First-principles data

Within DFT (r2SCAN), the silver palladium aluminum oxide AgPdAl2O4 in R-3m is found to have a theoretical density of 6.46 g cm⁻³, a formation energy with respect to competing phases of 14 meV atom⁻¹, an E_coh of 5.39 eV per atom and a DOS at the Fermi level of 0.05 per eV per atom.
the yttrium telluride Y2Te3 in P42/mmc was studied in optB86b-vdW, where its theoretical density equals 6.06 g cm⁻³, its formation energy with respect to competing phases equals 59 meV atom⁻¹ and its DOS at the Fermi level equals 0.11 per eV per atom.